{"formula": "reaction MoHCp(CO)3(g) + 1/2 (CH3)2NNH2(g) → Mo(s) + CpH(g) + 1/4 CH2CHCCH(g) + 1/2 CH3NCH2(g) + 3/2 CO2(g) + 1/2 HCN(g)", "xc": "ωB97M-V with measured sublimation enthalpies", "remark": "this method missed its lab check", "ΔHr at 298 K [eV]": -0.16}